We ran r²SCAN+rVV10 on CaLa₄Si₃O₁₃ (P3̄, #147) and found that its volume is 13.6 Å³ per atom.